crystal & symmetry & system & functional & remark & result \\
\hline
monoclinic SnZrS$_{4}$ & P2/m, monoclinic & freestanding sheet, number of layers: 1 & rVV10 & doubtful: the gap is so narrow that the bands may be inverted & hole effective mass (harmonic mean over directions) 0.345 m0 \\
MgZn2CdO4 & Pm & - & PBE & - & hole effective mass (harmonic mean over directions) 0.484 m0 \\
monoclinic TiBr$_{4}$ & P2/c, monoclinic & - & PBE+D3(BJ) & doubtful & hole effective mass (harmonic mean over directions) 0.843 m0 \\
rhombohedral Zn$_{2}$HgMg$_{2}$Te$_{5}$ & R3m, rhombohedral & - & PBE & - & hole effective mass (harmonic mean over directions) 0.198 m0; Voigt–Reuss–Hill shear modulus 14.89 GPa; VRH-averaged elastic modulus E 39.39 GPa; C11 60.22 GPa; C12 26.20 GPa \\
trigonal InScYN$_{3}$ & P3m1, trigonal & - & PBE & doubtful & hole effective mass (harmonic mean over directions) 0.547 m0 \\
rhombohedral ZnSnSe$_{2}$ & R3m, rhombohedral & - & PBE+D3(BJ) & - & hole effective mass (harmonic mean over directions) 0.350 m0 \\
GeBiSbTe₄ & R3m & - & LDA & - & hole effective mass (harmonic mean over directions) 0.058 m0 \\
monoclinic MoWTe$_{4}$ & Cm, monoclinic & - & PBE+D3(BJ) & - & hole effective mass (harmonic mean over directions) 1.443 m0 \\
trigonal ZrHf$_{3}$S$_{8}$ & P-3m1, trigonal & freestanding sheet, number of layers: 1 & PBE+D3(BJ) & - & hole effective mass (harmonic mean over directions) 0.255 m0 \\
monoclinic GaIn$_{3}$Se$_{4}$ & Pm, monoclinic & - & r²SCAN+D4 & - & hole effective mass (harmonic mean over directions) 0.195 m0 \\
InGaSe2 & R3m & - & PBE+D3(BJ) & - & hole effective mass (harmonic mean over directions) 0.121 m0 \\
rhombohedral Bi$_{2}$GaScO$_{6}$ & R3, rhombohedral & - & PBE & doubtful & hole effective mass (harmonic mean over directions) 1.957 m0 \\
Mg8Te3SSe4 & R-3m & - & mBJ & - & hole effective mass (harmonic mean over directions) 0.400 m0 \\
LuAlO3 & R3c & - & r²SCAN & doubtful & hole effective mass (harmonic mean over directions) 0.924 m0 \\
trigonal AlGaInN$_{3}$ & P3m1, trigonal & - & PBE+D3 & doubtful & hole effective mass (harmonic mean over directions) 0.367 m0 \\
Al2ZrO5 & Cmcm & - & mBJ & - & hole effective mass (harmonic mean over directions) 1.481 m0 \\